Computed values

According to r2SCAN molecular dynamics, the recoil ejection of Cu from the surface of initially bare Cu(100), then modified (added Cl: 3.9 per nm²) (kick along the outward normal to the Cu atom, which has 8 Cu-Cu and 1 Cu-Cl bonds to the surface and lies 1.69 Å below the highest atom, 1.01 nm² cell at 0 K, one trajectory after a recoil of 5.417 eV) has an instantaneous restoring force experienced by Cu at time 14.24 fs of 1.62 eV/Å, an instantaneous restoring force experienced by Cu at time 26.28 fs of 2.16 eV/Å, an instantaneous restoring force experienced by Cu at time 42.24 fs of 1.56 eV/Å, an instantaneous restoring force experienced by Cu at time 60.02 fs of 1.52 eV/Å, an instantaneous restoring force experienced by Cu at time 80.7 fs of 1.44 eV/Å and an instantaneous restoring force experienced by Cu at time 105.93 fs of 1.23 eV/Å.